Simulation summary

When the yttrium-hydrogen pair (Y_Al–Hᵢ) in sapphire (Al₂O₃) (charge 0, spin 1/2, about C1 symmetry, nucleus: Y with 6 O at 2.06 to 2.29 Å, part of the defect, 2.78 Å from the atom with the most spin) is calculated with r²SCAN on HSE06 geometries (remark: this charge is never the stable one), the site spin magnetisation (Voronoi-cell integration) is -0.002 electrons.
We ran PBEsol on HSE06 geometries on F on O's site next to Y on Zr's site in HfZrO4 (Pc) (polar orthorhombic phase, Hf and Zr in alternate (001) planes, charge -1, spin 1/2, on the O site with 1 Hf and 2 Zr at a mean 2.11 Å, about C1 symmetry, nucleus: Hf with 7 O at 2.05 to 2.25 Å, 3.24 Å from the atom with the most spin) (remark: this charge is never the stable one) and found that its site spin magnetisation (Voronoi-cell integration) is 0.076 electrons.
We ran DD-PBE0 on HSE06 geometries on the sulfur-titanium pair (S_N–Ti_Al) in wurtzite AlN (charge +1, spin 1/2, about Cs symmetry, nucleus: Al with 4 N at 1.86 to 1.94 Å, 2.76 Å from the atom with the most spin, mean of 2 alike) and found that its site spin magnetisation (Voronoi-cell integration) is 0.009 electrons.
When P on Ge's site next to a vacancy of Ge in diamond-cubic Ge (Fd-3m) (at the measured lattice, charge -2, spin 1/2, about Cs symmetry, nucleus: P with 3 Ge at 2.38 Å, part of the defect, 3.62 Å from the atom with the most spin) is calculated with HSE06 hybrid DFT (remark: probably depends on the cell's size; sensitive to the k-mesh), the site spin magnetisation (Voronoi-cell integration) is 0.006 electrons and the atomic d spin population ρd (PAW sphere) is 0.001 electrons.
We ran r²SCAN on HSE06 geometries on a mercury substitutional on silicon (Hg_Si) in 4H-SiC (4H polytype, charge -1, spin 1/2, on the hexagonal site of Si, about C1 symmetry, nucleus: Si with 4 C at 1.84 to 1.90 Å, 1.84 Å from the atom with the most spin, mean of 2 alike) and found that its site spin magnetisation (Voronoi-cell integration) is 0.001 electrons.
When the silicon-silicon pair (Si_Hf–Si_Hf) in m-HfO₂ (charge +1, spin 1/2, about C1 symmetry, nucleus: Si with 4 O at 1.65 to 1.71 Å, part of the defect, 3.2 Å from the atom with the most spin) is calculated with r²SCAN on HSE06 geometries, the site spin magnetisation (Voronoi-cell integration) is 0.000 electrons.
We ran HSE06 hybrid DFT on the platinum-lithium pair (Pt_Si–Liᵢ) in c-Si (charge -1, spin 1, about Cs symmetry, nucleus: Si with 4 Si at 2.35 to 2.37 Å, 3.7 Å from the atom with the most spin, mean of 2 alike) (remark: the ground state is unsure; sensitive to the k-mesh) and found that its site spin magnetisation (Voronoi-cell integration) is 0.042 electrons, its l = 0 projected spin population in the atom's PAW sphere is 0.004 electrons, its p contribution to the site's PAW-sphere spin magnetisation is 0.010 electrons and its atomic d spin population ρd (PAW sphere) is 0.003 electrons.
When a molybdenum substitutional on zirconium (Mo_Zr) in monoclinic ZrO₂ (P2₁/c) (charge +1, spin 1/2, about C1 symmetry, nucleus: Zr with 7 O at 2.05 to 2.27 Å, 3.43 Å from the atom with the most spin) is calculated with HSE06 hybrid DFT, the site spin magnetisation (Voronoi-cell integration) is 0.006 electrons, the l = 0 projected spin population in the atom's PAW sphere is 0.003 electrons, the p contribution to the site's PAW-sphere spin magnetisation is 0.001 electrons and the atomic d spin population ρd (PAW sphere) is 0.003 electrons.
We ran PBEsol on HSE06 geometries on the sulfur-sulfur pair (S_P–S_P) in zinc-blende GaP (charge +1, spin 1/2, about C2v symmetry, nucleus: P with 4 Ga at 2.35 to 2.39 Å, 2.39 Å from the atom with the most spin, mean of 2 alike) (remark: this charge is never the stable one) and found that its site spin magnetisation (Voronoi-cell integration) is 0.056 electrons.
We ran HSE06 hybrid DFT on the hafnium-hafnium pair (Hf_La–Hf_La) in hexagonal La₂O₃ (charge +1, spin 1/2, about C1 symmetry, nucleus: La with 7 O at 2.39 to 2.63 Å, 4.01 Å from the atom with the most spin) (remark: this charge is never the stable one) and found that its site spin magnetisation (Voronoi-cell integration) is 0.005 electrons, its atomic d spin population ρd (PAW sphere) is 0.003 electrons and its f-projected spin magnetization within the atom's PAW sphere is 0.001 electrons.
We ran PBEsol on HSE06 geometries on an yttrium substitutional on silicon (Y_Si) in beta-Si₃N₄ (charge -2, spin 1/2, about Cs symmetry, nucleus: Si with 4 N at 1.72 to 1.73 Å, 7.54 Å from the atom with the most spin) (remark: this charge is never the stable one) and found that its site spin magnetisation (Voronoi-cell integration) is 0.004 electrons.
When the arsenic-gallium pair (As_Ga–Ga_As) in cubic GaAs (charge -1, spin 1/2, about C3v symmetry, nucleus: As with 4 Ga at 2.45 to 2.46 Å, 3.93 Å from the atom with the most spin, mean of 6 alike) is calculated with PBEsol on HSE06 geometries (remark: this charge is never the stable one), the site spin magnetisation (Voronoi-cell integration) is 0.015 electrons.
When the boron-manganese pair (B_Ga–Mn_Ga) in wurtzite GaN (P6₃mc) (charge -1, spin 5/2, about C1 symmetry, nucleus: Mn with 4 N at 2.07 to 2.12 Å, part of the defect and with the most spin) is calculated with HSE06 hybrid DFT, the site spin magnetisation (Voronoi-cell integration) is 4.576 electrons, the l = 0 projected spin population in the atom's PAW sphere is 0.029 electrons, the p contribution to the site's PAW-sphere spin magnetisation is 0.071 electrons and the atomic d spin population ρd (PAW sphere) is 4.309 electrons.
We ran PBEsol on HSE06 geometries on the aluminum-hydrogen pair (Al_Si–Hᵢ) in ZrSiO₄ (I4₁/amd) (charge -1, spin 1/2, about C1 symmetry, nucleus: Zr with 8 O at 2.17 to 2.34 Å and 1 H at 2.49 Å, with the most spin) (remark: this charge is never the stable one) and found that its site spin magnetisation (Voronoi-cell integration) is 0.479 electrons.
We ran PBEsol on HSE06 geometries on an osmium substitutional on titanium (Os_Ti) in tetragonal SrTiO₃ (charge +1, spin 3/2, about C1 symmetry, nucleus: Os with 6 O at 1.93 to 1.96 Å, part of the defect and with the most spin) (remark: some of the distortion may be the host's own) and found that its site spin magnetisation (Voronoi-cell integration) is 1.604 electrons.
We ran HSE06 hybrid DFT on the hafnium-tin pair (Hf_Si–Sn_Si) in alpha-quartz SiO₂ (charge -1, spin 1/2, about C1 symmetry, nucleus: Sn with 4 O at 1.99 to 2.06 Å, part of the defect and with the most spin) (remark: a lower, rearranged state exists) and found that its site spin magnetisation (Voronoi-cell integration) is 0.461 electrons, its l = 0 projected spin population in the atom's PAW sphere is 0.293 electrons, its p contribution to the site's PAW-sphere spin magnetisation is 0.102 electrons, its atomic d spin population ρd (PAW sphere) is 0.019 electrons and its f-projected spin magnetization within the atom's PAW sphere is 0.011 electrons.
When N on O's site next to N on O's site in Si2N2O (Cmc21) (charge -1, spin 1/2, about Cs symmetry, nucleus: Si with 4 N at 1.70 to 1.73 Å, 1.7 Å from the atom with the most spin, mean of 2 alike) is calculated with HSE06 hybrid DFT (remark: this charge is never the stable one), the site spin magnetisation (Voronoi-cell integration) is 0.002 electrons, the l = 0 projected spin population in the atom's PAW sphere is -0.004 electrons, the p contribution to the site's PAW-sphere spin magnetisation is -0.009 electrons and the atomic d spin population ρd (PAW sphere) is 0.007 electrons.
We ran DD-PBE0 on HSE06 geometries on tungsten at an interstitial site (Wᵢ) in zinc-blende Si₀.₅Ge₀.₅ (an ordered alloy, charge +1, spin 1/2, about C3v symmetry, nucleus: W with 4 Si at 2.44 to 2.52 Å and 6 Ge at 2.79 to 2.87 Å, part of the defect and with the most spin) (remark: sensitive to the k-mesh) and found that its site spin magnetisation (Voronoi-cell integration) is 0.262 electrons.
When the gallium-indium pair (Ga_Sn–In_Sn) in rutile SnO₂ (charge -1, spin 1/2, about Cs symmetry, nucleus: Sn with 6 O at 2.01 to 2.16 Å, 2.16 Å from the atom with the most spin) is calculated with HSE06 hybrid DFT, the site spin magnetisation (Voronoi-cell integration) is -0.006 electrons, the l = 0 projected spin population in the atom's PAW sphere is -0.004 electrons, the p contribution to the site's PAW-sphere spin magnetisation is -0.007 electrons, the atomic d spin population ρd (PAW sphere) is -0.002 electrons and the f-projected spin magnetization within the atom's PAW sphere is 0.001 electrons.
We ran r²SCAN on HSE06 geometries on the silicon-silicon pair (Si_B–Si_B) in h-BN (at the measured lattice, charge +1, spin 1/2, about C1 symmetry, nucleus: Si with 3 N at 1.69 to 1.71 Å, part of the defect and with the most spin) and found that its site spin magnetisation (Voronoi-cell integration) is 0.596 electrons.
We ran r²SCAN on HSE06 geometries on the aluminum-vacancy pair (Al_Y–V_O) in bixbyite Y₂O₃ (charge -1, spin 1/2, on the Y site with 6 O at a mean 2.28 Å, about C1 symmetry, nucleus: Y with 5 O at 2.18 to 2.34 Å, 4.12 Å from the atom with the most spin) and found that its site spin magnetisation (Voronoi-cell integration) is 0.201 electrons.